DFT results

According to DD-r2SCAN, Cd at the Hf position in monoclinic HfO2 (overall spin moment 0 μB when the defect charge is 0, 1 μB when it is -1) (remark: a lower electronic state was found; one charge is never the lowest (negative U); one vibration describes it poorly; the host also self-traps holes; from an extrapolated curve; such barriers missed their lab check, and real ones can be far lower) has a Marcus capture barrier (hole capture at charge -1) of 0.22 eV.